Calculated properties

| Crystal | Symmetry | Case | Theory | Remark | Result |
|---|---|---|---|---|---|
| reaction Al(C2H5)2(MeCp)* → Al(C2H5)2* + (MeCp)* on Al/Sc-terminated Al3Sc(111) | - | - | harmonic transition-state theory on RPBE//rev-vdW-DF2 | - | lg(k_fwd/s⁻¹) at 200 °C 11.7; lg(k_fwd/s⁻¹) at 300 °C 11.9; lg(k_fwd/s⁻¹) at 400 °C 12.0; log10 of the reverse reaction rate per site in s⁻¹ at unit coverages and 300 °C 1.8; log10 of the reactive sticking coefficient at 300 °C -7.9 |
| Ga2S3 monolayer in the α-In2Se3 structural family | - | relaxed from a polar start, fourfold metal below and sixfold above | LDA | not checked against measurements | VB edge position relative to E_vac on the upper side -6.926 eV; CBM vs. vacuum (top surface) -5.239 eV |
| aqueous-phase deprotonation step [MoO(OH)3(H2O)] → [MoO(OH)4]⁻ + H⁺ | - | - | PBE0-D3(BJ)/SMD//B3LYP-D4 with no outer waters and a literature proton hydration energy | the same calculation in ωB97M-V/SMD missed its lab check; the method's mean absolute error on like measurements is 4.1 log units | pKa (25 °C) 4.1 |
| H/Si(111) (1 ML, on-top sites) | - | ordered monolayer of the alkene C14H12 (Si-H* + R-CH=CH2 → Si-CH2CH2R*, R = biphenyl-4-yl) | optB88-vdW on rev-vdW-DF2 geometries | not checked against measurements; a small difference, which magnifies errors | grafting energy per additional molecule between grafting densities of 3.13 and 3.91 nm⁻² (negative = favourable) -3.0 eV; grafting energy per additional molecule between grafting densities of 3.91 and 5.21 nm⁻² (negative = favourable) -0.9 eV |
| aqueous-phase In–O bond scission by HF + H3O⁺ in the In2O3 model cluster InF2(H2O)-OIn(OH)2(H2O) | - | 3 further explicit waters, etchant at 1 mol/L, its parts already together, a path on which the metal first binds the new group | ωB97M-V/C-PCM//B3LYP-D4 | this method missed its lab check; includes the metal's uptake of water; the metal may hold too few waters; forms with a further bridge, which can be much lower, were left out | G(reactant complex) − G(separated reactants) at 25 °C -167.6 kJ/mol; Gibbs free energy of the first transition state (In-F bond formation) relative to the separated reactants at 25 °C -135.2 kJ/mol; ΔG of the intermediate vs. separated reactants (bond intact, new ligand other than H2O on the metal, 25 °C) -185.9 kJ/mol; Gibbs free energy change from the separated reactants to the product complex at 25 °C -86.8 kJ/mol |
| β-silicon nitride | #176 | C substituting for N (C_N), 2c (on the threefold axis) N site, charge -1, no free-carrier scattering, 1e20 defects/cm³, averaged over directions | PBEsol (partly with r2SCAN force constants) + T-matrix and Boltzmann transport | the same calculation in r2SCAN missed its lab check on dopants that give free carriers; the defect's scattering is probably a little low; the change in the bonds probably reaches beyond the atoms calculated; this method makes the pure crystal's conductivity far too high | lattice contribution to the thermal conductivity at 200 K 238 W/(m·K); lattice contribution to the thermal conductivity at 400 K 99.3 W/(m·K); lattice contribution to the thermal conductivity at 600 K 61.4 W/(m·K) |
| tungsten | #229 | Sn_W at the 71° mixed 1/2⟨111⟩ dislocation, Burgers vector 1/2⟨111⟩, line along ⟨111⟩, glide plane (110), one defect per 8.2 Å of line | GGA-PBEsol | - | nearest-neighbor distance of Sn at the dislocation core 2.75 Å; Löwdin Q(Sn), core site -0.33 e; lowest-energy site to core center distance 2.3 Å; percentage excess in Voronoi volume at its preferred site in the pristine core 13.0 % |
| amorphous In-Ga-Zn oxide (In:Ga:Zn = 4:2:3) | - | In atom (bonded to 5 O; to 6 O without the defect; 2.46 Å from the defect) at an O vacancy holding one H (charge +1; as H on metal; the missing O was bonded to 2 In and 2 Ga; nearest metals Ga at 1.8 Å, Ga at 2.1 Å, In at 2.5 Å, In at 2.5 Å and Zn at 3.2 Å) | r²SCAN | not checked against measurements; a learned potential made the glass; without the cell's charged background, about 0.2 eV higher per unit of positive charge; with the core hole its sign may differ | In 1s binding energy shift without final-state effects, relative to the In average in the defect-free film -0.13 eV; initial-state In 1s core-level binding energy shift relative to the same atom in the defect-free structure 0.03 eV |
| wurtzite AlN with Sc on 16.7% of the cation sites | - | (0001) film at +3% biaxial strain, one quasi-random Al40Sc8N48 cell, uniform polarization reversal through the layered hexagonal structure | r2SCAN+rVV10 | - | VTS per cation 20.02 Å^3; c/a ratio at the transition state 1.316; computed electronic band gap (at the transition state) 2.42 eV |
| amorphous Al2O3 with 7.2 OH per nm² | - | butyl(dimethylamino)dimethylsilane adsorbed, 2.22 nm² cell, gas at 10 Pa | transition-state theory on rev-vdW-DF2//r2SCAN+rVV10 | not checked against measurements; one patch of a glass that a learned potential made; the slab has a lower form | log10 of the equilibrium fractional coverage by the intact molecule at 250 °C, ignoring reactions -6.2 |
| slab model of the orthorhombic Pca21 HfO2 (111) surface (free-standing, 5 cation layers) | - | polar axis c, with 1 × (F⁻ added on the positive face and O replaced by F on the negative face) per 45 Å² cell | r2SCAN+rVV10 | not checked against measurements | tensile surface stress along the 7.11 Å in-plane lattice vector (compression negative) 4.21 N/m; surface stress component perpendicular to the 7.11 Å axis (positive in tension) 3.29 N/m; absolute in-plane shear surface stress parallel to the 7.11 Å cell edge 0.08 N/m |
| wurtzite AlN with Mg on 16.7% of the cation sites and Zr on 16.7% of the cation sites | - | stress-free, one quasi-random Al32Mg8Zr8N48 cell, uniform polarization reversal through the layered hexagonal structure | HSE06 on r2SCAN+rVV10 geometries | - | computed electronic band gap (at the transition state) 1.96 eV |